{"compound": "trigonal B4 P3 Sb1", "space_group": "P3m1, no. 156", "system": "uniaxial strain ε = +1% along [1-100]", "method": "DFT (LDA)", "ΔE vs. the undeformed cell [meV/atom]": 1.332, "applied uniaxial stress (σ > 0 for tension) [GPa]": 3.230}
{"compound": "hexagonal Cs1 La2 O4 Rb1", "space_group": "P-6m2, no. 187", "system": "+1.5% equibiaxial strain in (0001)", "method": "SevenNet-0 (machine-learned potential)", "ΔE vs. the undeformed cell [meV/atom]": 4.745, "avg. in-plane stress (+ = tension) [GPa]": 2.395}
{"compound": "L12 Ni3In", "system": "uniaxial strain ε = -1.2% along [001]", "method": "MACE-MPA-0 (machine-learned potential)", "ΔE vs. the undeformed cell [meV/atom]": 0.718, "applied uniaxial stress (σ > 0 for tension) [GPa]": -1.431}
{"compound": "orthorhombic Hg1 Se1 Te3 Zn3", "space_group": "Pmm2, no. 25", "system": "shear strain of +2.25% between the [100] and [010] directions", "method": "DFT (r2SCAN)", "ΔE vs. the undeformed cell [meV/atom]": 0.639, "shear stress σs [GPa]": 0.319}
{"compound": "rhombohedral Pb2 S3 Se1 Sn2", "space_group": "R-3m, no. 166", "system": "uniaxial strain ε = -4.5% along [0001]", "method": "MACE-MPA-0 (machine-learned potential)", "ΔE vs. the undeformed cell [meV/atom]": 5.530, "applied uniaxial stress (σ > 0 for tension) [GPa]": -1.369}
{"compound": "chalcopyrite ZnSiP2", "system": "under uniaxial strain of -3% in the [110] direction, other dimensions fixed", "method": "DFT-PBEsol", "ΔE vs. the undeformed cell [meV/atom]": 9.614, "applied uniaxial stress (σ > 0 for tension) [GPa]": -5.615}
{"compound": "chalcopyrite MgSiP2", "system": "uniaxial strain ε = +1% along [110]", "method": "AM05", "ΔE vs. the undeformed cell [meV/atom]": 0.448, "applied uniaxial stress (σ > 0 for tension) [GPa]": 0.678}
{"compound": "monoclinic Cd2 Cs1 K1 Po2 S1", "space_group": "Cm, no. 8", "system": "+3.6% (001) biaxial strain, out-of-plane dimension fixed", "method": "rev-vdW-DF2", "ΔE vs. the undeformed cell [meV/atom]": 11.30, "avg. in-plane stress (+ = tension) [GPa]": 1.232}
{"compound": "hexagonal Au1 Sb1 Sr1", "space_group": "P-6m2, no. 187", "system": "under uniaxial strain of +1.6% in the [11-20] direction, other dimensions fixed", "method": "MACE-MPA-0 (machine-learned potential)", "ΔE vs. the undeformed cell [meV/atom]": 2.231, "applied uniaxial stress (σ > 0 for tension) [GPa]": 1.520}
{"compound": "hexagonal O5 Se1 Ti6", "space_group": "P-62m, no. 189", "system": "+1% equibiaxial strain in (10-10)", "method": "DFT (r2SCAN)", "ΔE vs. the undeformed cell [meV/atom]": 2.904, "avg. in-plane stress (+ = tension) [GPa]": 4.264}
{"compound": "CdAl4As4S", "space_group": "R3m", "system": "+0.75% biaxial strain in the (0001) plane", "method": "PET-MAD-S 1.6 (machine-learned potential)", "ΔE vs. the undeformed cell [meV/atom]": 1.149, "avg. in-plane stress (+ = tension) [GPa]": 1.043}
{"compound": "orthorhombic O2 Si1", "space_group": "C2221, no. 20", "system": "under uniaxial strain of +4.5% in the [001] direction, other dimensions fixed", "method": "optB88-vdW", "remark": "doubtful: the cell's symmetry or starting geometry may have kept it from a lower structure", "ΔE vs. the undeformed cell [meV/atom]": 10.68, "applied uniaxial stress (σ > 0 for tension) [GPa]": 1.464}
{"compound": "trigonal In3 Pd2", "space_group": "P-3m1, no. 164", "system": "-2.4% (0001) biaxial strain, out-of-plane dimension fixed", "method": "DFT-PBEsol", "remark": "doubtful: the k-mesh, or the interpolation on it, may be too coarse", "ΔE vs. the undeformed cell [meV/atom]": 17.98, "avg. in-plane stress (+ = tension) [GPa]": -6.702}
{"compound": "orthorhombic Cd1 Te2 Zn1", "space_group": "Pmc21, no. 26", "system": "shear strain of +4.5% between the [100] and [001] directions", "method": "DFT-PBEsol", "ΔE vs. the undeformed cell [meV/atom]": 2.879, "shear stress σs [GPa]": 0.663}
{"compound": "rhombohedral Hg2 S2 Te3 Zn3", "space_group": "R3m, no. 160", "system": "+0.5% equibiaxial strain in (10-10)", "method": "hybrid DFT (HSE06)", "ΔE vs. the undeformed cell [meV/atom]": 0.422, "avg. in-plane stress (+ = tension) [GPa]": 0.473}
{"compound": "chalcopyrite AgInTe2", "system": "uniaxial strain ε = +1.5% along [110]", "method": "PET-MAD-S 1.6 (machine-learned potential)", "ΔE vs. the undeformed cell [meV/atom]": 0.950, "applied uniaxial stress (σ > 0 for tension) [GPa]": 0.603}
{"compound": "trigonal Bi2 Cl2 S1 Te1", "space_group": "P3m1, no. 156", "system": "uniaxial strain ε = -1% along [0001]", "method": "rVV10", "ΔE vs. the undeformed cell [meV/atom]": 0.202, "applied uniaxial stress (σ > 0 for tension) [GPa]": -0.210}
{"compound": "Sr2HfS4", "space_group": "Pbam", "system": "+1% uniaxial strain along [010], other dimensions held", "method": "DFT-PBEsol", "ΔE vs. the undeformed cell [meV/atom]": 0.544, "applied uniaxial stress (σ > 0 for tension) [GPa]": 0.716}
{"compound": "tetragonal La1 Pt2 Ti1 Zn1", "space_group": "I-4m2, no. 119", "system": "+2.25% equibiaxial strain in (100)", "method": "SevenNet-l3i5 (machine-learned potential)", "ΔE vs. the undeformed cell [meV/atom]": 4.285, "avg. in-plane stress (+ = tension) [GPa]": 1.524}
{"compound": "cubic perovskite BaMoO3", "system": "+3.6% (001) biaxial strain, out-of-plane dimension fixed", "method": "PET-MAD-S 1.6 (machine-learned potential)", "ΔE vs. the undeformed cell [meV/atom]": 37.97, "avg. in-plane stress (+ = tension) [GPa]": 11.79}
{"compound": "monoclinic C3 Mg2", "space_group": "C2/m, no. 12", "system": "+3% equibiaxial strain in (100)", "method": "DFT (r2SCAN)", "ΔE vs. the undeformed cell [meV/atom]": 7.884, "avg. in-plane stress (+ = tension) [GPa]": 3.662}
{"compound": "orthorhombic Al1 Ga2 N2 P1", "space_group": "Imm2, no. 44", "system": "+2.4% (001) biaxial strain, out-of-plane dimension fixed", "method": "DFT-PBEsol", "ΔE vs. the undeformed cell [meV/atom]": 13.70, "avg. in-plane stress (+ = tension) [GPa]": 6.797}
{"compound": "zinc-blende BeSe", "space_group": "F-43m", "system": "+1.6% biaxial strain in the (110) plane, other dimensions held", "method": "DFT (r2SCAN)", "ΔE vs. the undeformed cell [meV/atom]": 5.248, "avg. in-plane stress (+ = tension) [GPa]": 3.030}
{"compound": "trigonal C3 Si2 Ti1", "space_group": "P3m1, no. 156", "system": "+0.5% equibiaxial strain in (10-10)", "method": "DFT-PBEsol", "ΔE vs. the undeformed cell [meV/atom]": 0.736, "avg. in-plane stress (+ = tension) [GPa]": 2.174}
{"compound": "trigonal Mg1 Se2 Te2 Zn3", "space_group": "P3m1, no. 156", "system": "-3.6% equibiaxial strain in (0001)", "method": "SevenNet-0 (machine-learned potential)", "ΔE vs. the undeformed cell [meV/atom]": 18.67, "avg. in-plane stress (+ = tension) [GPa]": -3.097}
{"compound": "cubic Pt1 Si1 Ti1", "space_group": "F-43m, no. 216", "system": "+1% equibiaxial strain in (001)", "method": "DFT (r2SCAN)", "ΔE vs. the undeformed cell [meV/atom]": 2.255, "avg. in-plane stress (+ = tension) [GPa]": 2.266}
{"compound": "tetragonal K2 Na2 O1 Se1", "space_group": "P4mm, no. 99", "system": "-0.8% equibiaxial strain in (100)", "method": "PET-OMat-S (machine-learned potential)", "ΔE vs. the undeformed cell [meV/atom]": 0.533, "avg. in-plane stress (+ = tension) [GPa]": -0.459}
{"compound": "hexagonal As1 Ca1 Cd1 H1", "space_group": "P63mc, no. 186", "system": "uniaxial strain ε = +0.5% along [11-20]", "method": "DFT (r2SCAN)", "ΔE vs. the undeformed cell [meV/atom]": 0.131, "applied uniaxial stress (σ > 0 for tension) [GPa]": 0.415}
{"compound": "Bi2SiO5", "space_group": "Cmc21", "system": "-1.5% biaxial strain in the (100) plane, other dimensions held", "method": "MACE-MPA-0 (machine-learned potential)", "ΔE vs. the undeformed cell [meV/atom]": 3.633, "avg. in-plane stress (+ = tension) [GPa]": -2.767}
{"compound": "tetragonal Fe1 Nb5", "space_group": "P4/mmm, no. 123", "system": "+0.8% equibiaxial strain in (001)", "method": "MACE-MPA-0 (machine-learned potential)", "ΔE vs. the undeformed cell [meV/atom]": 1.930, "avg. in-plane stress (+ = tension) [GPa]": 2.246}
{"compound": "tetragonal Al3 As1 P2", "space_group": "I-4m2, no. 119", "system": "+1% equibiaxial strain in (001)", "method": "Hartree-Fock", "ΔE vs. the undeformed cell [meV/atom]": 1.576, "avg. in-plane stress (+ = tension) [GPa]": 1.559}
{"compound": "half-Heusler YPtSb", "system": "uniaxial strain ε = -1.5% along [111]", "method": "PET-OMAD-S (machine-learned potential)", "ΔE vs. the undeformed cell [meV/atom]": 2.286, "applied uniaxial stress (σ > 0 for tension) [GPa]": -2.125}